Computed values

Calculations on the aqueous [Fe(C3H4N2)2(H2O)4]²⁺ ion (octahedral, quintet, ligand bound by 2 ring N, protonated at ring N ×2; ligand, in any protonation state: imidazole) with ωB97M-V/SMD//B3LYP-D4 with no outer waters yield a lowest Wiberg bond order from Fe to the ligand's ring N of 0.21, a highest Wiberg bond order from Fe to the ligand's ring N of 0.23 and a Fe–OH2 Wiberg bond index of 0.14.